Simulation summary

RPBE//r2SCAN+rVV10 predicts that the reaction HCl(g) → HCl(surface, split or whole) on amorphous HfO2 with 6.7 OH per nm², after adsorbing 0.8 HCl per nm² (1.20 nm² cell) (remark: not checked against measurements; a rebuilt layer, which a real surface needn't reach; one patch of a glass that a learned potential made) has a ΔE_r averaged over coverage from 0 to this value of -0.54 eV.

r2SCAN+rVV10 predicts that the reaction 1/2 F2(g) → F(surface) on Al(111) slab, initially bare, with F surface coverage of 29.0 atoms per square nanometre (0.83 nm² cell) (remark: this method missed its lab check; a rebuilt layer, which a real surface needn't reach) has a ΔE_r averaged over coverage from 0 to this value of -4.96 eV and an average ΔE of reaction over the coverage range from 21.8 per nm² to the present coverage of -5.35 eV.

RPBE//r2SCAN+rVV10 gives the reaction 1/2 Br2(g) → Br(surface) on Ir(111) slab, initially bare, with Br surface coverage of 1.3 atoms per square nanometre (0.76 nm² cell) (remark: r2SCAN+rVV10 missed its lab check) a ΔE_r averaged over coverage from 0 to this value of -1.24 eV.

rev-vdW-DF2//r2SCAN+rVV10 predicts that the reaction HCl(g) → Cl(surface) + 1/2 H2(g) on Mo(110) slab, initially bare, with Cl surface coverage of 3.6 atoms per square nanometre (0.84 nm² cell) (remark: r2SCAN+rVV10 missed its lab check) has a ΔE_r averaged over coverage from 0 to this value of -2.17 eV.

rev-vdW-DF2//r2SCAN+rVV10 gives the reaction N(surface) + 3 HCl(g) → 3 Cl(surface) + NH3(g) on TiN(100), initially unterminated, after 1.4 N/nm² were exchanged for 3 Cl each (0.71 nm² cell) (remark: not checked against measurements) a ΔE_r averaged over coverage from 0 to this value of -3.25 eV.

rev-vdW-DF2//r2SCAN+rVV10 predicts that the reaction HF(g) → F(surface) + 1/2 H2(g) on clean RuAl(110) surface after uptake of 23.9 F atoms/nm² (1.00 nm² cell) (remark: r2SCAN+rVV10 missed its lab check; a rebuilt layer, which a real surface needn't reach; r2SCAN+rVV10's magnetism here may be an artefact) has a ΔE_r averaged over coverage from 0 to this value of -1.28 eV.

RPBE//r2SCAN+rVV10 gives the reaction HF(g) → F(surface) + 1/2 H2(g) on initially bare Si0.5Ge0.5(100), with buckled dimers (p(2×2)), after adsorbing 8.2 F per nm² (1.23 nm² cell) (remark: r2SCAN+rVV10 missed its lab check on metals; a rebuilt layer, which a real surface needn't reach; one random arrangement of the alloy) a ΔE_r averaged over coverage from 0 to this value of -1.34 eV.

RPBE//r2SCAN+rVV10 gives the reaction OH(surface) + HCl(g) → Cl(surface) + H2O(g) on AlN(10-10), with one OH on each top Al and one H on each top N, after replacing 1.1 OH per nm² by Cl (0.93 nm² cell) (remark: not checked against measurements; the starting surface has a lower form) a ΔE_r averaged over coverage from 0 to this value of -0.12 eV.